First-principles data

hexagonal Ta₄Au₂N₃ (space group P6₃/mmc, No. 194) by PBEsol -> volume 12.8 Å³ per atom
trigonal Ir₂SrO₆ (space group P3̄1m, No. 162), (21̄1̄4) face by r2SCAN -> surface energy 0.92 J/m²
rhombohedral PtSb₂P₆O₂₂ (space group R3̄, No. 148) by HSE06 -> calculated least direct gap 2.62 eV, calculated band gap with spin-orbit coupling 2.60 eV
cubic V₂Cu₅CaO₁₂ (space group Pn3̄, No. 201) by r2SCAN -> volume 9.6 Å³ per atom
orthorhombic Al₃LaC₃ (space group Pnma, No. 62) by HSE06 -> calculated least direct gap 0.61 eV, calculated band gap with spin-orbit coupling 0.45 eV
monoclinic GeAs (space group C2/m, No. 12) by r2SCAN -> density 4.74 g/cm³, energy above competing phases -11 meV/atom, cohesive energy 3.43 eV/atom; vs measured: density = 5.37 g/cm³ (SiAs type, directly measured density)
rhombohedral Hf₃MgLiN₄ (space group R3m, No. 160) by r2SCAN -> formation energy -1.44 eV per atom
monoclinic Ca₃GeSe₂S₂ (space group Cc, No. 9) by r2SCAN+rVV10 -> formation energy -1.85 eV per atom
TaWC2 (space group P63/mmc), (10-13) surface by r2SCAN -> surface energy 1.99 J/m²
orthorhombic TaThN₃ (space group Pnma, No. 62) by an optimally tuned hybrid (PBE-based, with a spin-orbit correction) -> calculated excess of the least direct gap over the band gap, by the optimally tuned hybrid 0.00 eV
hexagonal Sn₃Zr₂Sc₃ (space group P6₃/mcm, No. 193) by r2SCAN -> density 5.99 g/cm³, energy above competing phases 22 meV/atom, cohesive energy 4.84 eV/atom, states at Fermi level 0.82 per eV per atom
orthorhombic Ir₈K₂₄O₃₃ (space group Cmm2, No. 35) by r2SCAN (remark: the crystal is unstable) -> energy to give off O2 0.59 eV per molecule
rhombohedral ZrHf₂C₂OF (space group R3m, No. 160) by r2SCAN -> volume 12.3 Å³ per atom
orthorhombic Zr₁₂CsSi₁₂Te₇Se₅I (space group Amm2, No. 38) by r2SCAN+rVV10 -> formation energy -1.07 eV per atom
hexagonal SnNiLi (space group P6₃/mmc, No. 194), (0001) face, spin-unpolarized by r2SCAN -> surface energy 0.75 J/m²
hexagonal Sn₂GaTa₄C₂ (space group P6̄m2, No. 187) by r2SCAN -> formation energy -0.38 eV per atom
trigonal MoTaTi (space group P3m1, No. 156), (112̄0) face by r2SCAN -> work function 4.60 eV
Ba2Fe2SiO7 (space group P21), elements: metals by r2SCAN+U -> energy of the cheapest swap of two unlike atoms 0.14 eV
tetragonal In₂Ni₄N (space group I4₁/amd, No. 141) by r2SCAN -> volume 12.5 Å³ per atom
scheelite-type WBaO₄ (space group I4₁/a, No. 88) by HSE06 -> calculated least direct gap 6.39 eV, calculated band gap with spin-orbit coupling 6.29 eV
rock-salt MgSe (space group Fm3̄m, No. 225) by an optimally tuned hybrid with spin-orbit coupling -> calculated band gap 3.17 eV; vs measured: MgSe (zinc blende, F-43m): band gap = 4.05 eV (300 K)
orthorhombic LuGdRbCsO₄ (space group Pmma, No. 51) by r2SCAN+rVV10 -> formation energy -2.94 eV per atom
γ-Ni₂SiO₄, (1 0 0) face by r2SCAN -> surface energy 1.55 J/m²
triclinic Mo₄BiBa₅O₈F₂₁ (space group P1, No. 1) by r2SCAN -> bulk modulus 37 GPa
Li24CuZn7P4 (space group P3m1), (10-10) surface by r2SCAN -> surface energy 0.65 J/m²
tetragonal Y₄ON₃ (space group P4/mmm, No. 123) by r2SCAN -> shear modulus 122 GPa, Young's modulus 295 GPa
monoclinic Nb₂Zr₇P₁₀ (space group C2/m, No. 12) by a learned potential, on a structure that the potential relaxed and DFT didn't -> volume by a learned potential, on a structure that it relaxed and DFT didn't 18.19 Å³ per atom, formation energy by a learned potential, on a structure that it relaxed and DFT didn't -1.231 eV per atom, energy above rivals by a learned potential, on a structure that it relaxed and DFT didn't 140 meV per atom
monoclinic TaSrRb₂O₃N (space group Pc, No. 7) by r2SCAN+U ΔSCF, scaled to measurement -> energy of Ce³⁺'s lowest 4f-5d absorption 2.15 eV, energy of Ce³⁺'s 5d-4f emission 1.86 eV
monoclinic PbCa₄O₅ (space group C2/m, No. 12) by HSE06 -> formation energy -2.54 eV per atom
orthorhombic Sc₄Se₃SCl₄ (space group Cmm2, No. 35) by r2SCAN+D4 -> formation energy -2.23 eV per atom
rhombohedral BaBON (space group R3c, No. 161) by HSE06 -> magnetic moment 0.00 μB per atom
ZrSi2-type TiGe₂ by r2SCAN -> shear modulus 80 GPa, Young's modulus 195 GPa